hybrid DFT (HSE06) predicts that Bi1 O3 Tm1 [R3c, no. 161] (remark: 4f moments left out) has a magnetic moment per atom of 0.0 Bohr magnetons per atom.

Boltzmann equation in r²SCAN gives Cs2Cu2GeSe4 [Ibam] (temperature: 300) a r2SCAN average phonon linewidth-to-frequency ratio at 300 K of 15.7 %.

r²SCAN+rVV10 predicts that Cs1 In1 Te2 [I4/mcm, no. 140] has a formation enthalpy of -0.9 eV atom⁻¹.

DFT (r2SCAN) gives a (0 1 0) slab of bismuth niobate [Pnna, no. 52] a surface formation energy of 0.7 J/m2.

r²SCAN+rVV10 predicts that Ag1 P1 Sr1 [P6_3/mmc, no. 194] has a magnetic moment per atom of 0.0 Bohr magnetons per atom.

DFT (r2SCAN) gives LiNbO3-type ZnSnO3 [R3c] a volume per atom of 11 Å³ per atom.

HSE06 with spin-orbit coupling where it matters, averaged at 300 K, over all directions predicts that ZnAlAsSe [R3m] (carriers: holes) has a direction-averaged hole mass from HSE06 of 0.50 mₑ.

DFT (r2SCAN) predicts that Ge1 Os2 Si2 [Pbcn, no. 60] has a bulk elastic modulus of 226 GPa.

hybrid DFT (HSE06) predicts that Al1 Bi1 S4 Zn1 [P4/nnc, no. 126] has a calculated VBM–CBM gap of 1.8 eV.

r²SCAN+rVV10 predicts that RhCdBi [F-43m] has a D_calc of 10.62 g cm⁻³, an E_coh per atom of 3.36 eV atom⁻¹ and a density of states at the Fermi level of 0.53 per eV per atom.

r²SCAN+rVV10 gives Cs2 Pt1 Sn2 Te9 Tl2 [Fmmm, no. 69] a bulk elastic modulus of 23 GPa.

DFT (r2SCAN) gives AlSb3 [P3m1] (carriers: holes, per-atom: 0.05) a superconducting Tc at 0.05 holes/atom (r2SCAN) of 0.0 K, a superconducting Tc from an anisotropic r2SCAN calculation at a hole concentration of 0.05 per atom of 0.0 K, a λ (r2SCAN, 0.05 holes/atom) of 0.16 and a logarithmic average phonon frequency ω_log at 0.05 holes per atom in r2SCAN of 10.1 meV.